Sc3YS6 (Cm, #8) by r2SCAN+D3(BJ) → density 3.095 g/cm³, mean distance to the nearest neighbour 2.533 Å, lattice constant a 19.10 Å, lattice constant b 3.789 Å, lattice constant c 6.570 Å, β of the conventional cell 110.1 °
NbNiCuAl (F-43m) by r2SCAN → density 7.432 g/cm³, mean distance to the nearest neighbour 2.600 Å, lattice constant a 6.004 Å, mean distance from the Nb site to its 8 nearest neighbours 2.600 Å
Zn2Au8ScHf (P-1, #2) by r2SCAN → density 15.30 g/cm³, mean distance to the nearest neighbour 2.772 Å, lattice constant a 4.997 Å, lattice constant b 6.990 Å, lattice constant c 7.115 Å, mean distance from Hf to its 10 nearest neighbours 2.870 Å
Y2Ti3MnAl4C2 (Fmmm) by r2SCAN (remark: not the ground state) → density 4.178 g/cm³, mean distance to the nearest neighbour 2.351 Å, lattice constant a 8.303 Å, lattice constant b 8.397 Å, lattice constant c 11.59 Å, mean distance from the Ti site to its 2 nearest neighbours 2.102 Å
In4BP3Sb2 (Cm, #8) by r2SCAN → density 5.217 g/cm³, mean distance to the nearest neighbour 2.397 Å, lattice constant a 13.85 Å, lattice constant b 4.147 Å, lattice constant c 10.18 Å, β of the conventional cell 118.6 °
ZrTiMo2Si2 (P4mm) by r2SCAN → density 6.567 g/cm³, mean distance to the nearest neighbour 2.650 Å, lattice constant a 3.705 Å, lattice constant c 7.130 Å, mean distance from the Mo site to its 8 nearest neighbours 2.635 Å
HfNH (F-43m) by r2SCAN → density 10.66 g/cm³, mean distance to the nearest neighbour 2.139 Å, lattice constant a 4.940 Å, mean distance from the Hf site to its 8 nearest neighbours 2.139 Å
Hg2Zn3SeTe4 (R3m) by r2SCAN → density 6.546 g/cm³, mean distance to the nearest neighbour 2.653 Å, lattice constant a 4.394 Å, lattice constant c 54.01 Å, mean distance from the Hg site to its 4 nearest neighbours 2.740 Å